DFT results

compound, symmetry, case, method, "single-grain lattice thermal conductivity κ_l (a axis, 100 nm grain) [W/(m·K)]", b-axis lattice thermal conductivity of a single 100 nm grain [W/(m·K)], c-axis κ_ph within one 100 nm crystallite [W/(m·K)]
alpha-triphosphorus pentanitride, No. 15, at 600 kelvin, r2SCAN, 5.5, 3.6, 5.0
MnPSe3, C2/m, at 600 K, r²SCAN+rVV10, 1.8, 1.8, 0.56